formula	symmetry	system	method	result
LiRuO3 (11-20)	R-3c, #167	t_film = 10.1 Å	optPBE-vdW	near-Fermi-level density of states (DOS, window half-width ≈ 0.2 eV) 0.396 states/eV per atom
As2O3	-	Ge substituting for As (site 2 of 2) in a sheet, 1 in 8	HISS	calculated E_gap (HOMO-LUMO) 2.859 eV; total magnetic moment per cell 1 μ_B; maximum local spin moment 0.160 μ_B
Hf3Zr5O4	Imm2, #44	-	MACE-MPA-0 (machine-learned potential)	cell volume per atom 16.0 Å^3/atom
LaYAgZn	P4mm, #99	neutral Ag_i, 32-atom host supercell	rev-vdW-DF2	near-Fermi-level density of states (DOS, window half-width ≈ 0.4 eV) 0.871 states/eV per atom
MgCd2Zn2Se5 (11-20)	R3m, #160	t_film = 4.1 Å	r2SCAN	calculated energy band gap 2.69 eV
MoRh2Co (100)	I4/mmm, #139	t_film = 5.6 Å	PBEsol	total magnetic moment per atom 0.38 μ_B/atom
AgHg2AlS4	Ama2, #40	-	PET-OMat-S (machine-learned potential)	Debye temperature (elastic) 159.5 K
Cd2Si2P3As	C2, #5	-	HSE06	ΔE_f -0.26 eV per atom